{"formula": "CsTcF₆", "sg": "R3̄m, no. 166", "xc": "DFT (r2SCAN)", "magnetization [T]": 0.16}
{"formula": "C5H4CdN10", "sg": "P-1", "xc": "r2SCAN+rVV10", "effective mass of holes in the a direction [mₑ]": 1.0}
{"formula": "EuPd₂Al₃", "sg": "P6/mmm, no. 191", "xc": "DFT (r2SCAN)", "volume dependence of the magnetic moment, ∂ln m/∂ln V": 0.05, "bulk modulus (K) [GPa]": 104}
{"formula": "Nb₃V₂Ge₃", "sg": "P6₃/mcm, no. 193", "xc": "DFT (r2SCAN)", "electronic DOS at the Fermi energy [per eV per atom]": 0.59}
{"formula": "HfMnNiAl₅", "sg": "I4mm, no. 107", "xc": "r2SCAN + SOC", "MAE density [MJ/m³]": -0.53, "magnetic anisotropy ΔE [meV per magnetic atom]": -0.39, "spin magnetisation [T]": 0.32}
{"formula": "AlGeTe₃", "sg": "Cmc2₁, no. 36", "xc": "r2SCAN+rVV10", "Drude plasma frequency [eV]": 2.10, "Fermi velocity v_F (rms) [×10⁵ m/s]": 3.20, "ρ_0 × λ [×10⁻¹⁶ Ω m²]": 40.1, "minimum unscreened plasma frequency [eV]": 1.48, "largest principal plasma frequency [eV]": 2.60, "ρλ product along the best axis [×10⁻¹⁶ Ω m²]": 26.3}
{"formula": "CoRhGe₂", "sg": "Pmc2₁, no. 26", "xc": "DFT (r2SCAN)", "electronic DOS at the Fermi energy [per eV per atom]": 0.24}
{"formula": "RbKSn₂Br₆", "sg": "R3, no. 146", "xc": "r2SCAN+rVV10", "m_e* (∥ ab) [mₑ]": 1.1, "electron effective mass along the c axis [mₑ]": 0.93}
{"formula": "Y₆Pd₂Ga", "sg": "Immm, no. 71", "xc": "DFT (r2SCAN)", "electronic DOS at the Fermi energy [per eV per atom]": 0.69}
{"formula": "CsNaPtBr₆", "sg": "P312, no. 149", "xc": "r2SCAN+rVV10", "splitting of the top two valence bands [eV]": 0.00}
{"formula": "Sr₂Ag₃Zn₄Al", "sg": "P4̄m2, no. 115", "xc": "DFT (r2SCAN)", "mean atomic volume [Å3/atom]": 21.4}
{"formula": "SrAg3Ni4O12", "sg": "Im-3", "xc": "r2SCAN+U", "mean atomic volume [Å3/atom]": 10.2}
{"formula": "CoRhZnSn", "sg": "F4̄3m, no. 216", "xc": "DFT (r2SCAN)", "formation energy [eV atom⁻¹]": -0.23}
{"formula": "AgIn", "sg": "Pmmn, no. 59", "xc": "DFT (r2SCAN)", "elastic constant C11 [GPa]": 95.4, "elastic constant C12 [GPa]": 48.6, "elastic constant C13 [GPa]": 51.3, "elastic constant C22 [GPa]": 82.9, "elastic constant C23 [GPa]": 58.5, "elastic constant C33 [GPa]": 120}
{"formula": "Sc3Zn2In4", "sg": "C2/m", "xc": "DFT (r2SCAN)", "Drude plasma frequency [eV]": 4.01, "Fermi velocity v_F (rms) [×10⁵ m/s]": 5.19, "ρ_0 × λ [×10⁻¹⁶ Ω m²]": 16.8, "minimum unscreened plasma frequency [eV]": 3.71, "largest principal plasma frequency [eV]": 4.42, "ρλ product along the best axis [×10⁻¹⁶ Ω m²]": 14.5}
{"formula": "ZnIn₈", "sg": "I4/mmm, no. 139", "xc": "DFT (r2SCAN)", "formation energy [eV atom⁻¹]": 0.04}